DFT results

compound; symmetry; theory; remark; energy of mixing from PbO and SrO in the P4/nmm structure [meV/atom]
tetragonal O2PbSr; P4mm, no. 99; r²SCAN+rVV10; doubtful: the cell and its end members may not have kept one structure; -3.609
tetragonal O4PbSr3; I4mm, no. 107; rVV10; doubtful: the cell and its end members may not have kept one structure; -12.49
tetragonal O4Pb3Sr; I4mm, no. 107; rVV10; doubtful: the cell and its end members may not have kept one structure; 5.172